GaPt5Mn2(111) slab (Cmmm) by DFT-r2SCAN → work function 4.76 eV
Fe4Ta4Si7(211) slab (I4/mmm) by DFT-r2SCAN → work function 4.30 eV
Au5Pd6Ge(010) slab (Immm) by DFT-r2SCAN → work function 4.67 eV
GaNi6La12(211) slab (Im-3), without spin polarization by DFT-r2SCAN → work function 2.69 eV
Co2Re(211) slab (Fd-3m) by DFT-r2SCAN → work function 4.68 eV
CrB-type ScSi (Cmcm), (101) surface by DFT-r2SCAN → work function 4.06 eV
LiSc4O5 (I4/m), (110) surface by DFT-r2SCAN → work function 2.67 eV
InPdTi6(110) slab (Pm-3) by DFT-r2SCAN → work function 3.31 eV
Ta3Pd7Au2 (I4/mmm), (118) surface by DFT-r2SCAN → work function 4.69 eV
Hf2NbIn (Fm-3m), (331) surface by DFT-r2SCAN → work function 4.13 eV
Cr2VO6 (P42/mnm), (100) surface by DFT-r2SCAN → work function 6.60 eV
tetragonal tungsten bronze Ta5Ba3O15(101) slab by DFT-r2SCAN → work function 2.39 eV
NbZr4Te4(210) slab (I4/m) by r2SCAN+rVV10 → work function 3.50 eV
Co2SrH6(011) slab (Pmma) by DFT-r2SCAN → work function 3.97 eV
Al5Mn(10-14) slab (R-3c) by DFT-r2SCAN → work function 4.19 eV
Ga4V2Hf(001) slab (I4/mmm) by DFT-r2SCAN → work function 3.83 eV
GaZnGd(11-24) slab (P63/mmc) by DFT-r2SCAN → work function 3.53 eV
FeMnB3(170) slab (Cmcm) by DFT-r2SCAN → work function 4.45 eV
Zn4CoNd(11-21) slab (P-6m2) by DFT-r2SCAN → work function 3.81 eV
Co2Fe13(100) slab (C2/m) by DFT-r2SCAN → work function 4.35 eV
Mn2TaB4(112) slab (Immm) by DFT-r2SCAN → work function 4.65 eV
Ru3Mn(0001) slab (P63/mmc) by DFT-r2SCAN → work function 4.80 eV
Ir5Mn3(221) slab (Cmmm) by DFT-r2SCAN → work function 5.02 eV
Ga6Fe6Sc(011) slab (Immm) by DFT-r2SCAN → work function 4.22 eV